Q: What does DFT-r2SCAN give for a magnesium dopant on a silicon site (Mg_Si) in Si₂CN₄ (silicon carbodiimide nitride) (space group Aea2) (remark: this charge state isn't settled)?
A: The QTAIM charge of the Mg atom with the defect in the +4 charge state is 1.74 e and the QTAIM charge of the Mg atom with the defect in the -2 charge state is 1.72 e.

Task: estimate the r2SCAN+rVV10 result for a neutral Mg atom on In's site in InN (0001) surface, 2×2, In adatoms, otherwise adsorbate-free (periodic surface cell, 1.30 nm²) (remark: the polar slab has an unscreened field).
Answer: Bader charge of the Mg atom (in an adatom's place) 0.86 e, Bader charge of the Mg atom (in the top atomic layer (a threefold site)) 1.68 e, Bader charge of the Mg atom (in the third atomic layer) 1.70 e and Bader charge of the Mg atom (in the fifth atomic layer) 1.70 e

Task: estimate the DFT-r2SCAN result for a magnesium dopant on a zirconium site (Mg_Zr) in ferroelectric orthorhombic zirconium(IV) oxide.
Answer: QTAIM charge of the Mg atom with the defect in the 0 charge state 1.77 e and QTAIM charge of the Mg atom with the defect in the -2 charge state 1.78 e

Task: estimate the DFT-r2SCAN result for interstitial Mg in rutile TiO2 (space group P42/mnm).
Answer: QTAIM charge of the Mg atom with the defect in the +2 charge state 1.73 e

Task: estimate the DFT-r2SCAN result for a magnesium interstitial (Mgᵢ) in wurtzite indium mononitride (space group P6₃mc).
Answer: QTAIM charge of the Mg atom with the defect in the +2 charge state 1.69 e

Task: estimate the DFT-r2SCAN result for magnesium on a lattice site (Mg_C) in cubic diamond (carbon).
Answer: QTAIM charge of the Mg atom with the defect in the 0 charge state 1.60 e, QTAIM charge of the Mg atom with the defect in the -1 charge state 1.60 e and QTAIM charge of the Mg atom with the defect in the -2 charge state 1.61 e

Task: estimate the DFT-r2SCAN result for a magnesium interstitial (Mgᵢ) in rhombohedral yttrium oxide fluoride (space group R-3m) (remark: this charge state isn't settled; may be far off, from a poor partition).
Answer: QTAIM charge of the Mg atom with the defect in the +2 charge state 1.76 e and QTAIM charge of the Mg atom with the defect in the 0 charge state 1.76 e

Q: What does DFT-r2SCAN give for a magnesium dopant on a hafnium site (Mg_Hf) in ordered Hf₀.₅Zr₀.₅O₂ (space group P-1) (ordered alloy)?
A: The QTAIM charge of the Mg atom with the defect in the 0 charge state is 1.77 e and the QTAIM charge of the Mg atom with the defect in the -2 charge state is 1.78 e.